With DFT (PBEsol), we obtain for LiBSe2 [I-42d] a hole effective mass m_h* harmonically averaged over directions of 0.363 mₑ, a G_VRH of 27.40 GPa, a modulus of elasticity (Hill average) of 71.01 GPa, an elastic tensor component C11 of 107.5 GPa and an elastic tensor component C12 of 28.61 GPa.

With r2SCAN meta-GGA, we obtain for Zn3HgSSe3 [Cm] ((001) in-plane biaxial strain of +2.4%, no out-of-plane cell relaxation) a hole effective mass m_h* harmonically averaged over directions of 0.244 mₑ, a strain energy per atom of 11.06 meV atom⁻¹ and a mean in-plane normal stress in the tension-positive convention of 3.095 GPa.

Calculations on La2Ba2O5 [P4/mmm] with HSE06 hybrid DFT (remark: doubtful) yield a hole effective mass m_h* harmonically averaged over directions of 1.047 mₑ.

With r2SCAN meta-GGA, we obtain for Te2SeSO8 [Cm] (uniaxial strain ε = -1.6% along [100]) a hole effective mass m_h* harmonically averaged over directions of 3.385 mₑ, a strain energy per atom of 1.405 meV atom⁻¹ and an axial stress under uniaxial loading (tensile positive) of -1.496 GPa.

With DFT (PBEsol), we obtain for Zn3CdSe2Te2 [R3m] a hole effective mass m_h* harmonically averaged over directions of 0.183 mₑ.

With DFT-LDA, we obtain for H2CdF4 [C2/m] (P = 5 GPa) (remark: doubtful) a hole effective mass m_h* harmonically averaged over directions of 2.551 mₑ.

Calculations on Li2HgSiS3Se [Cc] with OFR2 (remark: doubtful) yield a hole effective mass m_h* harmonically averaged over directions of 0.860 mₑ.

With r2SCAN meta-GGA, we obtain for C2I4O2Pt2 [C2/c] (remark: doubtful) a hole effective mass m_h* harmonically averaged over directions of 1.897 mₑ.

With rSCAN, we obtain for LaBa2SbO6 [R-3] (biaxially strained by -0.5% in the (0001) plane) a hole effective mass m_h* harmonically averaged over directions of 7.565 mₑ, a strain energy per atom of 0.642 meV atom⁻¹ and a mean in-plane normal stress in the tension-positive convention of -1.079 GPa.

With mBEEF, we obtain for Mg3HgSe4 [Pmm2] (remark: doubtful) a hole effective mass m_h* harmonically averaged over directions of 0.750 mₑ.

Calculations on W3Se2Te4 [P3m1] (uniaxial strain ε = -0.8% along [1-100]) with r2SCAN+rVV10 yield a hole effective mass m_h* harmonically averaged over directions of 0.641 mₑ, a strain energy per atom of 0.763 meV atom⁻¹ and an axial stress under uniaxial loading (tensile positive) of -1.206 GPa.

Calculations on Ta2Se5 [Pmmn] with rVV10 yield a hole effective mass m_h* harmonically averaged over directions of 0.725 mₑ.